Computed values

With DD-PBE0 on HSE06 geometries, we obtain for a hydrogen interstitial defect complexed with a substitutional aluminum impurity at the hafnium site (Hᵢ–Al(Hf)) in monoclinic hafnium dioxide [P2₁/c] (charge +1, spin 1/2, about C1 symmetry, nucleus: Hf with 7 O at 2.03 to 2.20 Å, 2.2 Å from the atom with the most spin) (remark: a lower, rearranged state exists; the isotropic part lacks core polarization) a Hf-177 isotropic HFCC of -15.2 MHz and an axial part (A∥ − A_iso)/2 of the ¹⁷⁷Hf hyperfine tensor of -0.60 MHz.